Relaxed structures from a DFT study of these cases:
- an N vacancy with added H near the interface of SiO2 on GaN(1-100)
- an N vacancy near the interface of SiO2 on GaN(1-100)

They can include metastable forms and reference structures, such as a clean host or a free molecule. Learned potentials proposed many of the starting structures, and made any amorphous part.

A periodic cell (Ga80H5N79O70Si35, charge +2), relaxed in HSE06:
269
Lattice="12.7344 0 0 0 10.3688 0 -0.7418 0.9081 25.2844" pbc="T T T"
N 10.871 4.712 0.533
Ga 10.891 2.736 0.629
N 4.564 4.836 0.616
Ga 1.386 8.051 0.61
N 1.453 10.038 0.601
Ga 1.391 2.801 0.671
N 7.704 4.625 0.733
N 1.376 4.756 0.677
Ga 10.926 7.944 0.661
Ga 7.734 8.022 0.696
N 10.844 9.898 0.652
Ga 4.584 2.883 0.789
Ga 4.54 8.054 0.773
N 4.612 10.012 0.821
Ga 7.722 2.705 0.943
N 7.69 9.985 0.911
Ga 12.513 0.249 1.489
Ga 12.479 5.441 1.503
N 12.508 2.198 1.584
Ga 6.15 5.438 1.645
Ga 9.314 5.382 1.594
Ga 2.961 5.489 1.574
N 9.335 7.328 1.645
N 12.544 7.393 1.603
Ga 9.336 0.221 1.72
Ga 2.979 0.292 1.675
N 2.971 2.243 1.676
N 9.386 2.164 1.746
N 2.918 7.429 1.668
N 6.147 7.378 1.676
Ga 6.136 0.276 1.821
N 6.1 2.215 1.831
Ga 12.507 2.845 3.413
N 2.965 4.832 3.431
N 12.502 4.808 3.379
Ga 12.525 8.034 3.423
N 12.52 9.997 3.381
Ga 9.36 2.843 3.526
Ga 2.96 2.877 3.485
N 6.143 4.824 3.498
N 9.335 4.795 3.459
Ga 2.939 8.046 3.484
Ga 6.153 8.021 3.501
Ga 9.344 7.998 3.466
N 2.959 10.004 3.495
N 9.345 9.953 3.533
Ga 6.14 2.875 3.593
N 6.144 9.97 3.605
Ga 10.939 5.449 4.349
Ga 1.353 5.459 4.33
Ga 1.348 0.279 4.352
Ga 4.537 0.277 4.432
Ga 7.76 0.256 4.437
Ga 10.956 0.254 4.369
N 1.354 2.234 4.382
N 10.956 2.209 4.419
Ga 4.538 5.47 4.385
Ga 7.752 5.451 4.391
N 1.352 7.41 4.411
N 4.539 7.414 4.413
N 7.753 7.395 4.424
N 10.951 7.398 4.399
N 4.529 2.231 4.454
N 7.762 2.215 4.455
Ga 1.361 2.879 6.201
Ga 10.935 2.871 6.225
N 1.362 4.834 6.199
N 4.553 4.837 6.241
N 7.752 4.826 6.247
N 10.932 4.826 6.216
Ga 1.367 8.061 6.226
Ga 4.555 8.06 6.23
Ga 7.753 8.051 6.242
Ga 10.947 8.051 6.222
N 1.363 10.017 6.213
N 10.943 10.004 6.231
Ga 4.551 2.885 6.252
Ga 7.757 2.873 6.258
N 4.55 10.009 6.261
N 7.755 10.001 6.276
Ga 2.955 0.297 7.115
Ga 6.148 0.288 7.139
Ga 9.352 0.284 7.134
Ga 12.522 0.285 7.129
N 2.949 2.248 7.143
Ga 2.949 5.48 7.121
Ga 6.153 5.477 7.135
Ga 9.349 5.469 7.136
Ga 12.517 5.478 7.124
N 6.157 2.244 7.167
N 9.35 2.239 7.187
N 12.516 2.239 7.158
N -0.207 7.43 7.204
N 2.961 7.43 7.162
N 6.148 7.426 7.17
N 9.36 7.42 7.167
Ga 2.974 2.91 8.942
Ga -0.226 2.901 8.957
Ga 6.161 2.901 8.975
Ga 9.33 2.896 9.001
N 9.348 4.847 9.006
N -0.221 4.856 8.991
N 2.948 4.861 8.982
N 6.157 4.855 8.998
Ga -0.185 8.075 9.033
Ga 2.989 8.087 8.973
Ga 6.146 8.08 8.987
Ga 9.357 8.069 8.979
N -0.21 10.029 9.001
N 2.974 10.035 8.959
N 6.147 10.028 8.978
N 9.337 10.024 8.993
Ga 1.413 10.684 9.835
Ga 10.916 10.674 9.848
N 1.372 2.267 9.852
N 4.567 2.261 9.869
N 10.928 2.254 9.935
Ga 1.363 5.525 9.891
Ga 4.549 5.511 9.869
Ga 7.748 5.48 9.894
Ga 10.94 5.481 9.908
N 7.766 7.429 9.89
Ga 4.557 10.672 9.877
Ga 7.723 10.696 9.861
N 7.738 2.284 9.96
N 10.942 7.435 9.984
N 1.441 7.469 9.981
N 4.548 7.461 9.957
Ga 1.41 2.972 11.614
Ga 4.57 2.93 11.659
Ga 10.9 2.905 11.746
N 1.311 4.937 11.742
N 4.542 4.887 11.691
Ga 7.737 8.132 11.66
N 4.527 10.043 11.701
N 1.439 10.059 11.713
N 7.708 10.064 11.675
Ga 7.699 2.907 11.808
N 10.897 4.839 11.791
N 7.773 4.865 11.803
Ga 1.52 8.139 11.815
Ga 4.558 8.108 11.797
Ga 10.948 8.102 11.795
N 10.921 10.036 11.762
H -0.081 7.911 12.138
Ga -0.179 10.738 12.307
N 2.966 2.326 12.511
N -0.163 2.226 12.569
Ga 9.345 5.618 12.564
N 6.207 7.415 12.591
Ga 9.278 10.684 12.606
N 6.1 2.227 12.742
N 9.327 2.238 12.654
Ga 2.959 5.49 12.657
Ga 6.115 5.466 12.662
N 9.317 7.542 12.744
Ga 6.113 10.632 12.664
Ga 3.004 10.728 12.711
Ga -0.24 5.237 12.855
N 3.011 7.46 13.036
H 9.352 2.49 13.641
O 11.886 6.76 13.693
Si 2.909 2.938 14.161
O 2.816 4.521 14.157
O 6.05 4.496 14.193
Si 6.226 8.037 14.238
O 5.978 9.609 14.169
O 9.053 9.916 14.204
H 2.864 10.336 14.173
Si 0.063 2.633 14.272
O -0.25 4.183 14.337
Si 5.788 2.932 14.36
Si 9.064 8.34 14.371
O 1.563 2.255 14.747
O 4.294 2.464 14.813
O 5.052 7.105 14.857
Si 3.486 7.563 14.86
O 7.671 7.688 14.889
O 11.767 1.663 15.059
O 10.11 5.435 15.153
Si 11.205 6.681 15.159
O 10.284 7.991 15.337
O 6.679 2.26 15.489
O 3.623 8.977 15.656
O 2.607 6.575 15.788
O -0.465 6.705 16.321
O 8.2 4.089 16.376
Si 9.689 4.629 16.544
Si 11.511 2.019 16.636
O 10.632 3.353 16.673
Si 7.429 2.736 16.832
O 8.341 1.45 17.094
O 0.203 2.381 17.266
Si 3.863 9.137 17.28
O 10.807 0.806 17.409
Si 2.717 6.388 17.433
O 0.421 8.963 17.528
Si -0.017 7.411 17.712
O 2.733 10.223 17.677
O 9.848 5.606 17.785
O 3.642 7.638 17.873
O 3.355 5.006 17.957
O 5.256 9.597 17.971
O 6.596 3.11 18.144
O 1.256 6.5 18.107
Si 9.387 0.951 18.194
Si 1.406 9.817 18.508
O 11.497 7.38 18.744
O 8.958 9.913 18.781
Si 0.533 2.314 18.855
O 1.785 3.234 19.127
Si 10.185 6.506 19.085
O 0.776 0.755 19.179
Si 3.162 4.018 19.245
O 9.498 2.13 19.299
O 4.334 2.93 19.296
O 8.889 7.408 19.382
Si 5.887 2.604 19.512
Si 5.603 9.876 19.564
O 6.107 1.03 19.69
O 12.015 2.861 19.698
O 1.857 8.804 19.655
Si 8.49 8.875 19.923
O 6.871 8.979 20.07
Si 10.682 2.289 20.405
O 10.582 5.609 20.352
O 4.248 9.7 20.456
O 3.136 4.805 20.645
O 6.481 3.308 20.843
Si 2.947 8.783 20.842
O 10.995 0.803 20.895
O 3.558 7.325 20.989
O 5.558 5.709 21.198
O 8.257 5.159 21.327
O 9.366 9.15 21.268
O 10.184 3.318 21.535
Si 3.968 5.882 21.492
Si 6.742 4.692 21.633
Si 9.835 4.896 21.587
O 12.027 8.919 21.835
Si 10.714 9.882 21.82
O 2.039 9.148 22.11
Si 0.577 9.263 22.801
O 10.387 5.513 22.991
O 3.546 5.75 23.065
O 0.312 10.85 23.117
O 6.662 4.671 23.252
O 10.529 10.469 23.304
O 2.621 0.89 23.843
O 8.207 11.04 23.835
O 5.423 11.069 23.893
O 8.283 6.593 23.983
Si 9.876 6.422 24.228
O 5.635 6.845 24.152
O 0.574 8.415 24.168
Si 9.732 1.053 24.295
Si 1.086 1.282 24.254
Si 6.897 5.874 24.292
Si 4.041 6.607 24.339
O 10.059 2.617 24.4
O 0.77 2.842 24.363
O 10.45 7.89 24.407
Si 4.023 1.302 24.495
O 4.07 2.893 24.54
O 3.456 8.075 24.503
H 7.066 8.734 24.469
Si 6.855 1.163 24.55
O 6.954 2.73 24.68
H 0.65 6.013 25

A periodic cell (Ga80H5N79O70Si35, charge +1, net moment 1 μB), relaxed in HSE06:
269
Lattice="12.7344 0 0 0 10.3688 0 -0.7418 0.9081 25.2844" pbc="T T T"
Ga 10.883 2.741 0.632
N 10.858 4.719 0.586
N 4.562 4.837 0.605
Ga 1.378 8.064 0.602
N 1.444 10.052 0.586
Ga 1.382 2.814 0.662
N 7.701 4.629 0.725
N 1.365 4.768 0.664
Ga 10.923 7.949 0.661
Ga 7.726 8.026 0.683
Ga 4.534 8.052 0.746
N 10.835 9.903 0.658
Ga 4.579 2.887 0.779
N 4.605 10.014 0.801
Ga 7.714 2.708 0.934
N 7.683 9.988 0.898
Ga 12.508 0.259 1.487
Ga 12.477 5.454 1.515
N 12.503 2.206 1.574
Ga 6.144 5.443 1.634
Ga 9.298 5.391 1.611
Ga 2.954 5.498 1.556
N 9.324 7.337 1.631
N 2.914 7.438 1.644
N 12.543 7.406 1.596
Ga 9.324 0.228 1.718
Ga 2.973 0.3 1.661
N 9.376 2.169 1.736
N 2.963 2.251 1.657
N 6.137 7.384 1.654
Ga 6.127 0.28 1.809
N 6.092 2.218 1.817
Ga 12.5 2.856 3.406
N 2.955 4.842 3.405
N 12.497 4.818 3.373
Ga 12.519 8.048 3.417
N 12.512 10.009 3.369
Ga 2.951 2.887 3.47
Ga 9.35 2.852 3.519
N 6.133 4.831 3.477
N 9.322 4.803 3.457
Ga 6.14 8.03 3.483
Ga 9.332 8.01 3.456
Ga 2.932 8.056 3.465
N 2.95 10.014 3.474
N 9.334 9.963 3.524
Ga 6.13 2.882 3.581
N 6.131 9.978 3.588
Ga 1.341 0.291 4.342
Ga 1.348 5.471 4.319
Ga 10.932 5.461 4.341
Ga 4.524 0.287 4.419
Ga 7.747 0.267 4.427
Ga 10.947 0.266 4.36
N 1.347 2.244 4.363
N 4.517 2.24 4.432
N 7.75 2.223 4.435
N 10.948 2.221 4.401
Ga 4.527 5.48 4.363
Ga 7.737 5.462 4.38
N 1.348 7.422 4.389
N 4.528 7.424 4.39
N 7.739 7.406 4.398
N 10.941 7.41 4.375
Ga 1.351 2.891 6.188
Ga 4.537 2.895 6.235
Ga 7.745 2.885 6.244
Ga 10.927 2.886 6.213
N 1.356 4.845 6.173
N 4.541 4.846 6.204
N 7.738 4.836 6.218
N 10.925 4.839 6.19
Ga 1.358 8.073 6.211
Ga 4.539 8.07 6.216
Ga 7.737 8.064 6.222
Ga 10.936 8.064 6.204
N 1.352 10.028 6.192
N 4.531 10.02 6.241
N 10.933 10.018 6.21
N 7.739 10.014 6.256
Ga 2.938 0.306 7.109
Ga 6.13 0.298 7.123
Ga 9.341 0.3 7.117
Ga 12.512 0.3 7.117
N 2.937 2.256 7.122
N 6.141 2.253 7.137
N 12.509 2.253 7.136
Ga 2.943 5.49 7.096
Ga 6.139 5.489 7.108
Ga 9.337 5.482 7.111
Ga 12.509 5.49 7.105
N 2.948 7.442 7.144
N 6.132 7.438 7.139
N 9.342 7.434 7.125
N 9.341 2.252 7.157
N 12.519 7.443 7.169
Ga -0.235 2.919 8.945
Ga 2.959 2.913 8.93
N 2.948 4.865 8.938
N 6.144 4.865 8.943
Ga 9.34 8.09 8.941
N 2.95 10.043 8.946
N 6.122 10.036 8.95
Ga 6.149 2.916 8.95
Ga 9.322 2.913 8.979
N -0.228 4.872 8.954
N 9.337 4.86 8.955
Ga -0.203 8.089 9.006
Ga 2.965 8.095 8.97
Ga 6.131 8.088 8.968
N -0.224 10.044 8.971
N 9.325 10.046 8.963
N 1.36 2.26 9.839
N 4.556 2.266 9.845
Ga 1.366 5.539 9.844
Ga 4.55 5.513 9.837
N 7.75 7.446 9.844
Ga 1.386 10.672 9.844
Ga 7.705 10.704 9.83
Ga 10.906 10.693 9.836
N 7.724 2.287 9.912
N 10.921 2.277 9.912
Ga 7.741 5.492 9.863
Ga 10.912 5.516 9.875
N 4.533 7.465 9.931
N 10.917 7.47 9.907
Ga 4.537 10.679 9.861
N 1.415 7.486 9.968
Ga 4.563 2.93 11.642
Ga 1.407 2.989 11.596
N 4.552 4.884 11.648
Ga 7.755 8.12 11.632
N 7.687 10.068 11.631
Ga 10.899 2.991 11.717
N 1.367 4.929 11.668
N 7.734 4.869 11.694
N 10.9 4.916 11.718
Ga 10.92 8.086 11.739
N 1.373 10.021 11.726
N 4.496 10.049 11.681
N 10.927 10.043 11.726
Ga 7.69 2.937 11.757
Ga 4.548 8.112 11.776
Ga 1.45 8.086 11.851
Ga -0.213 10.789 12.324
N 2.955 2.319 12.502
O -0.182 7.385 12.45
Ga 9.267 10.706 12.541
N -0.177 2.286 12.57
N 9.325 2.261 12.587
Ga -0.227 5.451 12.645
Ga 2.982 5.503 12.601
Ga 6.137 5.458 12.614
N 6.201 7.418 12.557
Ga 6.103 10.635 12.626
N 6.097 2.227 12.712
N 9.319 7.59 12.709
Ga 2.968 10.715 12.698
Ga 9.285 5.514 12.773
N 3.023 7.467 13.017
H 9.329 2.529 13.571
H 11.314 6.402 13.987
Si 2.93 2.973 14.138
O 2.923 4.556 14.115
O 5.928 9.614 14.129
Si 0.055 2.845 14.229
O -0.194 4.418 14.181
O 6.074 4.493 14.162
Si 6.219 8.047 14.197
O 9.011 9.983 14.157
H 2.808 10.356 14.171
Si 5.805 2.931 14.331
Si 9.046 8.399 14.298
O 1.534 2.422 14.749
O 4.306 2.465 14.799
O 5.058 7.117 14.846
Si 3.491 7.559 14.822
O 7.664 7.741 14.851
O 11.754 1.945 15.091
O 10.237 8.107 15.323
Si 11.09 6.751 15.375
O 6.707 2.246 15.452
O 2.606 6.565 15.745
O 3.599 8.964 15.658
O 10.165 5.611 15.968
O -0.282 7.103 16.113
O 8.503 3.723 16.454
Si 11.629 2.018 16.712
Si 7.439 2.58 16.839
Si 9.792 4.468 17.018
O 11.024 3.454 17.076
O 10.719 0.81 17.245
O 8.13 1.188 17.227
Si 3.835 9.094 17.279
O 0.355 1.988 17.375
Si 2.697 6.367 17.375
Si -0.043 7.435 17.683
O 2.668 10.13 17.709
O 3.305 4.968 17.893
O 3.655 7.581 17.85
O 0.268 9.01 17.861
O 1.227 6.506 18.041
O 5.214 9.587 17.984
O 6.571 3.121 18.079
Si 9.383 0.859 18.163
O 9.545 5.125 18.45
O 11.353 7.077 18.482
Si 1.44 9.755 18.691
O 9.146 9.817 18.841
Si 0.638 2.187 18.964
O 9.537 2.076 19.233
O 1.817 3.221 19.173
Si 3.163 4.066 19.243
Si 10.127 6.388 19.267
O 4.379 3.039 19.388
O 0.978 0.7 19.495
Si 5.928 2.647 19.489
O 8.876 7.369 19.48
O 6.106 1.067 19.644
Si 5.613 9.912 19.551
O 12.07 2.769 19.703
O 1.99 8.663 19.72
Si 8.52 8.857 19.97
O 6.903 9.036 20.046
Si 10.692 2.262 20.367
O 4.286 9.774 20.492
O 3.104 4.976 20.571
O 10.724 5.833 20.652
O 6.619 3.299 20.805
O 10.952 0.792 20.924
Si 3.044 8.803 20.928
O 5.597 5.635 21.176
O 3.776 7.422 21.19
O 9.351 9.128 21.346
O 8.336 5.177 21.371
O 10.225 3.338 21.464
Si 4.028 5.893 21.509
Si 6.821 4.674 21.626
Si 9.907 4.904 21.684
O 12.042 8.932 21.827
Si 10.709 9.872 21.852
O 2.065 9.195 22.134
Si 0.589 9.289 22.796
O 3.58 5.682 23.068
O 0.309 10.875 23.102
O 6.711 4.666 23.244
O 10.401 5.382 23.156
O 10.544 10.45 23.343
O 2.615 0.915 23.832
O 8.209 11.045 23.825
O 5.42 11.076 23.876
O 8.298 6.607 23.994
O 5.642 6.831 24.126
Si 1.079 1.302 24.245
O 0.578 8.437 24.158
Si 9.731 1.052 24.304
O 0.762 2.862 24.349
Si 6.912 5.874 24.286
Si 9.879 6.405 24.288
Si 4.049 6.586 24.326
O 10.056 2.617 24.397
O 10.472 7.871 24.419
Si 6.852 1.164 24.54
Si 4.022 1.312 24.483
O 4.077 2.902 24.527
O 3.459 8.055 24.477
H 7.049 8.743 24.454
O 6.95 2.731 24.671
H 0.629 6.025 24.988

A periodic cell (Ga80H5N79O70Si35), relaxed in HSE06:
269
Lattice="12.7344 0 0 0 10.3688 0 -0.7418 0.9081 25.2844" pbc="T T T"
N 10.882 4.699 0.433
Ga 10.898 2.723 0.593
N 4.567 4.84 0.634
Ga 10.925 7.93 0.641
Ga 1.388 8.044 0.613
N 10.848 9.884 0.634
N 1.461 10.034 0.598
Ga 1.397 2.795 0.678
N 7.703 4.611 0.705
N 1.388 4.748 0.669
Ga 7.73 8.017 0.68
Ga 4.588 2.883 0.799
Ga 4.545 8.062 0.798
N 4.617 10.016 0.818
Ga 7.726 2.696 0.935
N 7.691 9.985 0.893
Ga 12.514 0.238 1.486
Ga 9.326 5.363 1.547
Ga 12.476 5.424 1.471
N 12.506 2.188 1.567
Ga 2.961 5.482 1.592
N 9.331 7.311 1.611
N 12.54 7.376 1.579
Ga 9.34 0.211 1.707
Ga 2.983 0.286 1.683
N 2.976 2.236 1.675
N 9.396 2.155 1.72
Ga 6.162 5.429 1.653
N 2.917 7.423 1.668
N 6.154 7.372 1.672
Ga 6.143 0.27 1.824
N 6.107 2.208 1.826
N 12.497 4.788 3.346
Ga 12.504 2.826 3.406
N 2.966 4.813 3.43
N 9.335 4.776 3.416
Ga 9.334 7.974 3.445
Ga 12.521 8.01 3.41
N 12.519 9.975 3.362
Ga 9.361 2.824 3.512
Ga 2.961 2.858 3.495
N 6.144 4.804 3.49
Ga 2.94 8.029 3.491
Ga 6.151 8.004 3.506
N 9.339 9.932 3.509
N 2.962 9.987 3.489
Ga 6.143 2.856 3.599
N 6.141 9.953 3.595
Ga 1.346 5.433 4.33
Ga 10.934 5.422 4.334
Ga 7.759 0.233 4.439
Ga 10.951 0.229 4.359
Ga 1.347 0.254 4.353
Ga 4.536 0.253 4.445
N 1.351 2.21 4.367
N 4.531 2.208 4.449
N 7.766 2.192 4.441
N 10.953 2.185 4.398
Ga 4.541 5.447 4.397
Ga 7.757 5.426 4.388
N 1.35 7.384 4.386
N 4.539 7.392 4.408
N 7.749 7.37 4.404
N 10.94 7.371 4.356
Ga 1.358 2.843 6.204
Ga 10.929 2.837 6.222
N 1.359 4.798 6.182
N 4.554 4.801 6.235
N 7.749 4.791 6.229
N 10.922 4.791 6.187
Ga 1.369 8.024 6.216
Ga 4.549 8.024 6.247
Ga 7.735 8.016 6.239
Ga 10.926 8.015 6.189
N 1.362 9.981 6.192
N 10.932 9.97 6.198
Ga 4.548 2.848 6.265
Ga 7.755 2.838 6.264
N 4.543 9.975 6.259
N 7.743 9.969 6.261
N 2.944 2.204 7.134
N 12.511 2.202 7.136
Ga 2.946 5.441 7.129
Ga 9.345 5.429 7.144
Ga 12.507 5.43 7.121
N 9.34 7.38 7.119
N 12.512 7.379 7.117
Ga 2.945 10.618 7.139
Ga 9.347 10.615 7.135
Ga 12.514 10.617 7.118
N 6.154 2.203 7.162
N 9.348 2.202 7.172
Ga 6.155 5.435 7.155
N 2.956 7.392 7.157
N 6.139 7.386 7.172
Ga 6.141 10.612 7.158
Ga -0.226 8.019 8.937
Ga 9.331 8.03 8.944
N -0.225 9.976 8.944
Ga 2.963 2.845 8.956
Ga 6.157 2.848 8.992
Ga 9.331 2.845 9.01
Ga -0.233 2.851 8.958
N -0.234 4.8 8.971
N 2.951 4.799 8.965
N 6.163 4.803 8.998
N 9.344 4.792 8.992
Ga 2.969 8.037 9.008
Ga 6.128 8.02 9.023
N 2.953 9.984 8.964
N 6.135 9.972 8.981
N 9.333 9.987 8.965
N 1.36 2.204 9.842
N 10.909 7.374 9.841
N 4.56 2.189 9.864
N 10.929 2.222 9.926
Ga 4.545 5.448 9.886
Ga 7.765 5.418 9.938
Ga 10.924 5.431 9.931
Ga 1.359 5.455 9.883
N 1.379 7.391 9.878
N 7.759 7.371 9.872
Ga 1.365 10.609 9.875
Ga 4.539 10.594 9.906
Ga 7.727 10.63 9.87
Ga 10.931 10.631 9.864
N 7.735 2.221 9.951
N 4.53 7.398 9.989
Ga 1.388 2.854 11.635
Ga 4.551 2.848 11.667
N 4.555 4.803 11.687
N 1.364 4.857 11.727
Ga 0.965 8.042 11.683
Ga 7.813 8.036 11.666
Ga 11.061 8.038 11.661
N 1.358 9.942 11.679
N 4.523 9.951 11.723
N 7.719 9.981 11.671
N 10.92 9.994 11.674
Ga 10.948 2.833 11.771
Ga 7.715 2.854 11.81
N 7.806 4.8 11.807
N 10.924 4.813 11.812
Ga 4.538 8.01 11.887
N 2.951 2.2 12.509
N -0.158 2.098 12.61
N 9.341 2.165 12.634
Ga 6.146 5.394 12.65
N 6.275 7.343 12.62
Ga -0.222 10.482 12.647
Ga 9.317 10.598 12.566
N 6.102 2.148 12.721
Ga 2.999 5.453 12.708
N 9.444 7.452 12.671
Ga 6.122 10.547 12.656
Ga 2.928 10.554 12.687
Ga -0.201 5.245 12.783
Ga 9.36 5.468 12.833
N 3.205 7.325 13.201
H 9.363 2.428 13.619
H 12.302 6.71 13.861
O -0.227 9.218 14.051
Si 2.904 2.828 14.151
O 2.828 4.409 14.158
O 5.98 4.423 14.175
O 6.106 9.552 14.183
O 9.242 9.809 14.177
H 2.8 10.238 14.17
Si 0.065 2.649 14.255
Si 5.771 2.852 14.325
O -0.212 4.219 14.283
Si 6.383 7.98 14.264
Si 9.244 8.22 14.274
O 9.463 5.085 14.62
O 1.541 2.219 14.784
O 4.293 2.345 14.803
Si 12.051 7.908 14.818
Si 3.689 7.465 14.926
O 7.852 7.641 14.866
O 5.28 7.094 15.035
O 11.732 1.753 15.074
O 10.494 7.782 15.186
O 6.701 2.217 15.447
O 3.73 8.922 15.705
O 2.869 6.474 15.92
O 0.108 7.386 16.077
Si 9.405 4.701 16.181
O 10.374 3.442 16.465
Si 11.371 2.217 16.581
O 7.941 4.174 16.598
Si 7.277 2.741 16.858
O 8.222 1.493 17.186
O 0.002 2.696 17.282
O 9.794 5.799 17.309
Si 3.928 9.193 17.3
O 10.757 0.98 17.402
Si 2.84 6.46 17.552
O 2.799 10.309 17.638
Si 0.13 7.629 17.676
O 0.369 9.223 17.778
O 3.695 7.751 18.01
O 5.296 9.682 18.042
O 6.276 2.978 18.087
O 1.337 6.656 18.133
Si 9.352 1.048 18.203
O 3.492 5.136 18.204
O 11.521 7.297 18.469
Si 1.496 10.064 18.558
Si 10.145 6.492 18.721
Si 0.445 2.564 18.826
O 9.032 9.979 18.78
O 0.924 1.065 19.132
O 1.622 3.589 19.068
O 8.925 7.455 19.16
O 9.443 2.197 19.338
O 4.118 2.798 19.381
Si 3.111 4.051 19.35
Si 5.708 2.567 19.532
Si 5.655 9.863 19.637
O 1.919 9.093 19.743
O 11.959 2.956 19.785
Si 8.57 8.87 19.838
O 6.049 1.039 19.872
O 10.417 5.533 20.009
O 6.964 8.988 20.061
Si 10.62 2.36 20.439
O 4.377 9.556 20.602
O 6.334 3.43 20.756
O 3.144 4.667 20.834
O 10.952 0.872 20.933
O 3.314 7.233 20.922
Si 2.97 8.789 20.899
O 8.159 5.27 21.212
O 5.482 5.843 21.241
O 9.458 9.076 21.194
Si 9.751 5.005 21.388
O 10.083 3.423 21.523
Si 3.884 5.89 21.542
Si 6.664 4.78 21.57
O 12.083 8.96 21.791
Si 10.741 9.887 21.786
O 2.093 9.13 22.2
O 10.342 5.694 22.761
Si 0.6 9.27 22.811
O 3.485 5.796 23.117
O 0.319 10.855 23.125
O 6.652 4.678 23.192
O 10.522 10.424 23.288
O 2.628 0.909 23.842
O 8.209 11.039 23.818
O 8.262 6.586 23.949
O 5.425 11.081 23.882
Si 9.865 6.444 24.124
O 5.625 6.834 24.148
O 0.545 8.412 24.17
Si 9.742 1.029 24.275
Si 1.093 1.288 24.261
Si 6.884 5.856 24.263
O 10.087 2.59 24.368
O 0.774 2.847 24.362
Si 4.035 6.626 24.376
O 10.427 7.906 24.367
H 7.042 8.738 24.449
Si 6.86 1.169 24.537
Si 4.03 1.311 24.497
O 4.08 2.903 24.544
O 3.469 8.101 24.522
O 6.964 2.738 24.658
H 0.676 5.999 24.991
